HSE06+D3(BJ) predicts that Ta2CSe2 [R-3m] has a density of states within about 0.2 eV of the Fermi level of 0.174 states/eV per atom.

PBEsol gives TlPF6 [R-3m] (+1.6% (0001) biaxial strain, out-of-plane dimension fixed) (remark: doubtful: two programs disagree under PBEsol) a birefringence (extraordinary less ordinary index) of 0.046.

PBEsol predicts that ZrNb3C3 [R3m] has a density of states within about 0.2 eV of the Fermi level of 0.469 states/eV per atom.

r²SCAN predicts that ScIn2AuO6 [P-1] has a volume of 12.1 Å³ per atom.

HSE03 gives BaSnZnSb2 [Cmc21] a density of states within about 0.2 eV of the Fermi level of 0.087 states/eV per atom.

HSE06 predicts that HfRu2Ga [P4/mmm] has a density of states within about 0.2 eV of the Fermi level of 0.365 states/eV per atom and a mean Fermi velocity of 6.154 10⁵ m/s.

r2SCAN+rVV10 gives Mo4Se3 [R-3m] (in the Bi4Se3 lattice) (remark: without LO-TO splitting) a highest zone-center phonon of 187 cm⁻¹.

r²SCAN predicts that Hf2ZrGa3 [Cmmm] (+2.25% (001) biaxial strain, out-of-plane dimension fixed) has a density of states within about 0.2 eV of the Fermi level of 0.628 states/eV per atom, an energy relative to the unstrained cell of 14.65 meV/atom and a mean in-plane stress, positive in tension of 5.451 GPa.